Calculated properties

1. cesium hexafluoroantimonate [R-3]: r²SCAN+rVV10 hole self-trapping energy 1.45 eV, depth of the self-trapped hole's level 4.20 eV
2. ordered Cs0.5Rb0.5F [P4/mmm]: r2SCAN hole self-trapping energy 0.93 eV, depth of the self-trapped hole's level 4.10 eV
3. Al4Cs6O9 [R-3m]: r2SCAN hole self-trapping energy 0.79 eV, depth of the self-trapped hole's level 1.84 eV
4. h-magnesium oxide [P63/mmc]: r2SCAN hole self-trapping energy 0.36 eV, depth of the self-trapped hole's level 1.39 eV
5. NaYTiO4 [P-421m]: r2SCAN hole self-trapping energy 0.83 eV, depth of the self-trapped hole's level 2.04 eV
6. cubic strontium chloride: r²SCAN+rVV10 hole self-trapping energy 0.86 eV, depth of the self-trapped hole's level 2.83 eV, hole hopping barrier 0.12 eV
7. Ca2Sr4Se3Cl6 [P31m]: r2SCAN hole self-trapping energy 0.43 eV, depth of the self-trapped hole's level 1.51 eV, hole hopping barrier 0.15 eV
8. NiCaF6 [R-3]: r2SCAN hole self-trapping energy 0.84 eV, depth of the self-trapped hole's level 1.77 eV
9. antiferrodistortive strontium titanate: r2SCAN hole self-trapping energy 0.18 eV, depth of the self-trapped hole's level 1.01 eV
10. KSiBO4 [P63]: r2SCAN hole self-trapping energy 0.56 eV, depth of the self-trapped hole's level 1.73 eV
11. elpasolite cesium sodium scandium chloride: r²SCAN+rVV10 hole self-trapping energy 0.80 eV, depth of the self-trapped hole's level 2.47 eV
12. sodium yttrium oxide [R-3m]: r2SCAN hole self-trapping energy 0.56 eV, depth of the self-trapped hole's level 1.61 eV
13. elpasolite CLLC: r²SCAN+rVV10 hole self-trapping energy 0.89 eV, depth of the self-trapped hole's level 2.91 eV
14. AgYO2 [R-3m]: r2SCAN (remark: no self-trapped carrier was found) hole self-trapping energy 0.00 eV
15. BiCaO2Br [I4mm]: r²SCAN+rVV10 hole self-trapping energy 0.41 eV, depth of the self-trapped hole's level 1.34 eV
16. LiSiBO4 [I-4]: r2SCAN hole self-trapping energy 1.11 eV, depth of the self-trapped hole's level 2.74 eV